Calculated properties

r2SCAN with HSE06 band edges run on iridium triarsenide (space group Im3̄), Ir vacancy (remark: further charges may be stable) finished: ZPL of the conduction-band-to-defect transition (initial charge state -2) = 0.58 eV, relaxation energy for electron capture in charge state -2 = 0.06 eV, emission peak energy for radiative electron capture in charge state -2 = 0.52 eV, photoluminescence linewidth at 300 K for recombination of a conduction-band electron with the defect in charge state -2 = 0.13 eV
r2SCAN with HSE06 band edges run on B₅Lu₃O₁₂ (space group Pmna), Be atom occupying a B lattice site, atomic position 8i: 0.2, 0.47, 0.85 (remark: further charges may be stable) finished: ZPL of the conduction-band-to-defect transition (initial charge state 0) = 5.81 eV, relaxation energy for electron capture in charge state 0 = 1.24 eV, mean energy of the phonons coupled to electron capture by a center of charge 0 = 86 meV, lower bound to the Huang-Rhys S factor for electron capture at a centre in charge state 0 = 14.4, classical barrier for nonradiative electron capture in the 0 charge state = 4.22 eV, emission peak energy for radiative electron capture in charge state 0 = 4.57 eV